We ran rev-vdW-DF2 on r2SCAN+rVV10 geometries on one copper atom on an unsupported, defect-free monolayer of 1T-TiS$_2$ (remark: not checked against measurements) and found that its permeation barrier across the sheet, referenced to the landing site is 1.99 eV.
When one Se atom on free-standing monolayer 1H-WS2 with one S vacancy in the upper face is calculated with RPBE-D3(0) on r2SCAN+rVV10 geometries (remark: r2SCAN+rVV10 missed the one such barrier measured; bonds of the sheet break open; the guest pulls one of the sheet's atoms from its place; the atom probably desorbs more easily than it passes; partly strain, at r2SCAN+rVV10's lattice constant), the barrier to pass through the sheet from where it lands (from above) is 8.08 eV and the barrier to pass through the sheet from where it lands (from below) is 4.59 eV.
We ran r2SCAN+rVV10 on one Cu atom on free-standing monolayer 1H-WSe2 with two neighbouring empty Se columns (remark: not checked against measurements; leaving the opening costs more) and found that its permeation barrier across the sheet, referenced to the landing site is 1.21 eV.
When one Y atom on free-standing monolayer 1T-PtS2 with one S vacancy in the upper face is calculated with rev-vdW-DF2 on r2SCAN+rVV10 geometries (remark: not checked against measurements; a trap on the path costs more to leave; from below, a trap on the path costs more to leave), the penetration barrier from above, relative to the landing site is 1.47 eV and the activation energy for passing through the sheet from below, starting from the landing site is 0.94 eV.
We ran r2SCAN+rVV10 on one Mn atom on free-standing single-layer 1T-PtSe$_2$ with one Pt atom removed (remark: not checked against measurements; the atom pulls one of the sheet's from its place; the atom falls into the opening, which then holds it; a hop in from further out wasn't calculated; leaving the opening costs more) and found that its penetration barrier from above, relative to the landing site is 0.00 eV.
When one Cr atom on free-standing monolayer 1T-PtSe2 with one Se vacancy in the upper face is calculated with rev-vdW-DF2 on r2SCAN+rVV10 geometries (remark: not checked against measurements), the penetration barrier from above, relative to the landing site is 1.93 eV and the activation energy for passing through the sheet from below, starting from the landing site is 0.19 eV.
When one Ag atom on free-standing pristine monolayer h-BN, at 2% biaxial tension is calculated with rev-vdW-DF2 on r2SCAN+rVV10 geometries (remark: not checked against measurements), the permeation barrier across the sheet, referenced to the landing site is 8.57 eV.
When isolated Ag atom on free-standing monolayer 1H-MoS$_2$ with one ring bounded by three vacant S columns is calculated with rev-vdW-DF2 on r2SCAN+rVV10 geometries (remark: not checked against measurements; assumes that the spin changes freely), the permeation barrier across the sheet, referenced to the landing site is 2.45 eV.
When one Ga atom on free-standing graphene with a four-atom hole (one C and its three neighbours) is calculated with r2SCAN+rVV10 (remark: not checked against measurements), the permeation barrier across the sheet, referenced to the landing site is 1.77 eV.
We ran rev-vdW-DF2 on r2SCAN+rVV10 geometries on one Ca atom on free-standing graphene with a divacancy rebuilt as three pentagons and three heptagons (remark: not checked against measurements) and found that its permeation barrier across the sheet, referenced to the landing site is 8.22 eV.
When one Sb atom on free-standing graphene with a six-atom hole (one ring) whose 6 rim atoms each carry one H is calculated with rev-vdW-DF2 on r2SCAN+rVV10 geometries (remark: not checked against measurements; assumes that the spin changes freely), the permeation barrier across the sheet, referenced to the landing site is 1.21 eV.
We ran HSE06+rVV10 on r2SCAN+rVV10 geometries on individual Pd atom on a free-standing 1H-MoSe$_2$ membrane with a defect cut from its upper face by removing one Mo and three Se atoms bonded to it (remark: not checked against measurements; leaving the opening costs more) and found that its penetration barrier from above, relative to the landing site is 0.55 eV.